DFT results

compound & system & theory & remark & result \\
\hline
polar orthorhombic (Pca21) Hf0.5Zr0.5O2 with Gd on 12.5% of the cation sites, Ce on 6.25% of the cation sites and compensating vacancies on 3.12% of the O sites & stress-free, one quasi-random Hf13Zr13Gd4Ce2O62 cell, single domain, axis 1 the long one and 3 along the polarization as counted from fluorite & r²SCAN & not checked against measurements; the polar phase is strongly distorted; a more distorted form of the stress-free polar phase is lower & C11 321 GPa; C22 391 GPa; C33 390 GPa; C23 137 GPa; C13 116 GPa; C12 123 GPa \\
wurtzite AlN co-doped with Ca (8.33% of cation sites) and Si (8.33% of cation sites) & (0001) film, εxx = εyy = -2%, single SQS cell (Al40Ca4Si4N48), single ferroelectric domain & r²SCAN & not checked against measurements & C11 387 GPa; C12 155 GPa; C13 113 GPa; C33 380 GPa; C44 95 GPa \\
wurtzite Al0.67Sc0.33N with 16.7% La on the cation sublattice & single-domain, fully relaxed Al24Sc16La8N48 supercell, one special quasi-random structure & HSE06 & not checked against measurements & C11 213 GPa; C12 124 GPa; C13 116 GPa; C33 198 GPa; C44 74 GPa \\
wurtzite GaN co-doped with Ca (16.7% of cation sites) and Nb (8.33% of cation sites) & single-domain, fully relaxed Ga36Ca8Nb4N48 supercell, one special quasi-random structure & r²SCAN+rVV10 & not checked against measurements & C11 261 GPa; C12 123 GPa; C13 107 GPa; C33 250 GPa; C44 66 GPa \\
Al,V-codoped polar orthorhombic ZrO2 (Pca2₁) with 9.38% Al and 9.38% V on the cation sites & fully relaxed (zero stress), one Zr26Al3V3O64 SQS realization, single ferroelectric domain, Voigt axes 1 ∥ long lattice vector and 3 ∥ P counted from fluorite & r²SCAN & not checked against measurements; the polar phase is strongly distorted & C11 134 GPa; C22 329 GPa; C33 330 GPa; C23 128 GPa; C13 45 GPa; C12 72 GPa \\
polar o-HfO2 with 6.25% of the cations replaced by Sr and 3.12% of the O sites left vacant as compensation & fully relaxed (zero stress), one Hf30Sr2O62 SQS realization, single ferroelectric domain, Voigt axes 1 ∥ long lattice vector and 3 ∥ P counted from fluorite & r²SCAN+rVV10 & not checked against measurements & C11 367 GPa; C22 358 GPa; C33 364 GPa; C23 118 GPa; C13 113 GPa; C12 140 GPa \\
wurtzite Al0.75Sc0.25N with 8.33% La on the cation sublattice & (0001) film, εxx = εyy = -2%, single SQS cell (Al32Sc12La4N48), single ferroelectric domain & PBEsol & not checked against measurements & C11 268 GPa; C12 153 GPa; C13 118 GPa; C33 238 GPa; C44 65 GPa \\
wurtzite AlN with La on 8.33% of the cation sites & (0001) film at +1% biaxial strain, one quasi-random Al44La4N48 cell, single domain & r²SCAN & not checked against measurements & C11 321 GPa; C12 120 GPa; C13 104 GPa; C33 315 GPa; C44 102 GPa \\
orthorhombic Pca2_1 Hf0.5Zr0.5O2 with Y and Ga on 6.25% and 6.25% of the cation sites and compensating V_O on 3.12% of the O sites & fully relaxed (zero stress), one Hf14Zr14Y2Ga2O62 SQS realization, single ferroelectric domain, Voigt axes 1 ∥ long lattice vector and 3 ∥ P counted from fluorite & r²SCAN+rVV10 & not checked against measurements & C11 343 GPa; C22 357 GPa; C33 379 GPa; C23 129 GPa; C13 109 GPa; C12 139 GPa \\
orthorhombic Pca2₁ ZrO2 & (001) thin film under -3% epitaxial strain, equal biaxial, single-domain, Cartesian 1 along the longest lattice vector, 3 along +P with fluorite as the zero of polarization & r²SCAN+rVV10 & not checked against measurements & C11 476 GPa; C22 388 GPa; C33 418 GPa; C23 160 GPa; C13 148 GPa; C12 222 GPa \\
polar o-Hf0.25Zr0.75O2 with 3.12% of the cations replaced by Ca and 1.56% of the O sites left vacant as compensation & fully relaxed (zero stress), one Zr24Hf7CaO63 SQS realization, single ferroelectric domain, Voigt axes 1 ∥ long lattice vector and 3 ∥ P counted from fluorite & r²SCAN+rVV10 & not checked against measurements & C11 370 GPa; C22 379 GPa; C33 376 GPa; C23 126 GPa; C13 115 GPa; C12 147 GPa \\
polar o-Hf0.5Zr0.5O2 with 6.25% of the cations replaced by Sc and 1.56% of the O sites left vacant as compensation & (001) film, -1% biaxial strain, Hf15Zr15Sc2O63 SQS cell, single domain, axis 1 = long axis, axis 3 ∥ P (fluorite reference) & PBEsol & not checked against measurements & C11 399 GPa; C22 384 GPa; C33 393 GPa; C23 138 GPa; C13 128 GPa; C12 172 GPa \\
polar orthorhombic Pca21 phase of HfO2 in which yttrium replaces 12.5% of the cations, filling consecutive cation planes normal to c one at a time, and 3.12% of the oxygen atoms are removed for charge balance & fully relaxed Hf28Y4O62 supercell, single-domain, x_1 along the long axis and x_3 along P, with P referenced to fluorite & r²SCAN+rVV10 & not checked against measurements; a more distorted form of the stress-free polar phase is lower & C11 375 GPa; C22 392 GPa; C33 389 GPa; C23 133 GPa; C13 115 GPa; C12 151 GPa \\
polar orthorhombic (Pca21) Hf0.5Zr0.5O2 with Al on 6.25% of the cation sites, compensating vacancies on 1.56% of the O sites and uncompensated vacancies on 1.56% of the O sites & stress-free, one quasi-random Hf15Zr15Al2O62 cell, single domain, axis 1 the long one and 3 along the polarization as counted from fluorite & r²SCAN+rVV10 & not checked against measurements & C11 332 GPa; C22 386 GPa; C33 382 GPa; C23 129 GPa; C13 96 GPa; C12 134 GPa \\
orthorhombic Pca2_1 HfO2 with Al and Si on 6.25% and 3.12% of the cation sites and compensating V_O on 1.56% of the O sites & fully relaxed (zero stress), one Hf29Al2SiO63 SQS realization, single ferroelectric domain, Voigt axes 1 ∥ long lattice vector and 3 ∥ P counted from fluorite & LDA & not checked against measurements & C11 348 GPa; C22 404 GPa; C33 421 GPa; C23 147 GPa; C13 120 GPa; C12 140 GPa \\
wurtzite ZnO with 58.3% Mg on the cation sublattice & single-domain, fully relaxed Mg28Zn20O48 supercell, one special quasi-random structure & r²SCAN+rVV10 & not checked against measurements & C11 206 GPa; C12 117 GPa; C13 105 GPa; C33 173 GPa; C44 49 GPa \\
wurtzite ZnO doped with Sc (4.17% of cation sites), charge-compensated by cation vacancies (2.08% of cation sites) & single-domain, fully relaxed Zn45Sc2O48 supercell, one special quasi-random structure & PBEsol & not checked against measurements & C11 188 GPa; C12 115 GPa; C13 97 GPa; C33 157 GPa; C44 35 GPa \\
polar o-HfO2 with 6.25% of the cations replaced by Cd and 3.12% of the O sites left vacant as compensation & fully relaxed (zero stress), one Hf30Cd2O62 SQS realization, single ferroelectric domain, Voigt axes 1 ∥ long lattice vector and 3 ∥ P counted from fluorite & LDA & not checked against measurements & C11 390 GPa; C22 375 GPa; C33 380 GPa; C23 135 GPa; C13 135 GPa; C12 161 GPa \\
polar o-HfO2 with 3.12% of the cations replaced by Sr and 1.56% of the O sites left vacant as compensation & (001) film, +3% biaxial strain, Hf31SrO63 SQS cell, single domain, axis 1 = long axis, axis 3 ∥ P (fluorite reference) & LDA & not checked against measurements & C11 223 GPa; C22 346 GPa; C33 330 GPa; C23 100 GPa; C13 67 GPa; C12 55 GPa \\
Te-substituted Pca2₁ ZrO2, 6.25% of cation sites & fully relaxed (zero stress), one Zr30Te2O64 SQS realization, single ferroelectric domain, Voigt axes 1 ∥ long lattice vector and 3 ∥ P counted from fluorite & LDA & not checked against measurements & C11 385 GPa; C22 375 GPa; C33 360 GPa; C23 131 GPa; C13 127 GPa; C12 163 GPa \\
wurtzite AlN with C on 2.08% of the anion sites and O on 2.08% of the anion sites & stress-free, Al48CN46O cell, single domain & HSE06 & not checked against measurements & C11 404 GPa; C12 142 GPa; C13 107 GPa; C33 358 GPa; C44 122 GPa \\
wurtzite AlN co-doped with Zn (4.17% of cation sites) and Ti (4.17% of cation sites) & single-domain, fully relaxed Al44Zn2Ti2N48 supercell, one special quasi-random structure & r²SCAN+rVV10 & not checked against measurements & C11 390 GPa; C12 142 GPa; C13 112 GPa; C33 361 GPa; C44 116 GPa \\
wurtzite AlN co-doped with Ca (16.7% of cation sites) and Hf (16.7% of cation sites) & (0001) film, εxx = εyy = 0%, single SQS cell (Al32Ca8Hf8N48), single ferroelectric domain & LDA & not checked against measurements & C11 271 GPa; C12 138 GPa; C13 123 GPa; C33 212 GPa; C44 81 GPa \\
Pca2_1 HfO2:Sn with 6.25% Sn on the cation sublattice and 3.12% uncompensated O vacancies on the O sublattice & fully relaxed (zero stress), one Hf30Sn2O62 SQS realization, single ferroelectric domain, Voigt axes 1 ∥ long lattice vector and 3 ∥ P counted from fluorite & PBEsol & not checked against measurements & C11 342 GPa; C22 347 GPa; C33 349 GPa; C23 115 GPa; C13 99 GPa; C12 122 GPa \\